Calculated properties

Task: estimate the GGA-PBE result for an As-for-O substitution (AsO) in cubic MgO in No. 225 (on 1 of 27 sublattice sites).
Answer: total spin magnetic moment of the cell 0.999 μB and largest local spin magnetic moment μ<sub>spin</sub> 0.321 μB

Q: What does PBE+D3(BJ) give for Sn substituting for Ga (site 3 of 3) in InGa3Se4 in P3m1 (8.33% Sn) (remark: doubtful)?
A: The total spin magnetic moment of the cell is 0.209 μB and the largest local spin magnetic moment μ<sub>spin</sub> is 0.026 μB.

Q: What does GGA-PBEsol give for a Pb-for-Ga substitution (PbGa) (site 3 of 3) in triclinic AlGa<sub>3</sub>As<sub>2</sub>P<sub>2</sub> in No. 1 (on 1 of 12 sublattice sites) (remark: doubtful: the moment doesn't fit the electron count, so bands are partly filled on this k-mesh)?
A: The total spin magnetic moment of the cell is 0.552 μB and the largest local spin magnetic moment μ<sub>spin</sub> is 0.049 μB.

Task: estimate the GGA-PBE result for neutral interstitial Br (Br<sub>i</sub>) in tetragonal RbBr in No. 123 (32-atom supercell at +1% (001) epitaxial strain).
Answer: total spin magnetic moment of the cell 1 μB and largest local spin magnetic moment μ<sub>spin</sub> 0.413 μB

Task: estimate the GGA-PBEsol result for F substituting for O in Na2MoO4 in I41/amd (1 in 16).
Answer: total spin magnetic moment of the cell 1 μB and largest local spin magnetic moment μ<sub>spin</sub> 0.658 μB

Q: What does vdW-DF-C09 give for a Fe-for-W substitution (FeW) in trigonal MoWS<sub>2</sub>Se<sub>2</sub> in No. 156 (on 1 of 4 sublattice sites)?
A: The total spin magnetic moment of the cell is 2 μB and the largest local spin magnetic moment μ<sub>spin</sub> is 1.799 μB.

Q: What does HSE06+D3(BJ) give for a neutral Ga vacancy (site 1 of 3) in InGaN2 in P3m1 (36-atom cell)?
A: The total spin magnetic moment of the cell is 3 μB and the largest local spin magnetic moment μ<sub>spin</sub> is 0.560 μB.

Task: estimate the GGA-PBE result for Cl substituting for Se (site 2 of 5) in Hf2Sn2S3Se5 in Pm (1 in 10) (remark: doubtful).
Answer: total spin magnetic moment of the cell 0.445 μB and largest local spin magnetic moment μ<sub>spin</sub> 0.140 μB